First-principles data

1. InGaSeTe, 2D sheet: SCAN (remark: doubtful) EA 4.4 eV
2. AuCuO₄Cl₂, 2D sheet: HSE06 EA 6.0 eV